Computed values

[r²SCAN] Co3CuAl2 in P4mm, -3% biaxial strain in the (001) plane (remark: without LO-TO splitting): ω_max(Γ) = 354 cm⁻¹
[GGA-PBEsol] TiNbMn4 in F-43m (remark: without LO-TO splitting): ω_max(Γ) = 370 cm⁻¹
[optB86b-vdW] fluorite-type PtSn2 (remark: without LO-TO splitting): ω_max(Γ) = 139 cm⁻¹
[r²SCAN] In5Al2AsSb6 in R3m (remark: without LO-TO splitting): ω_max(Γ) = 349 cm⁻¹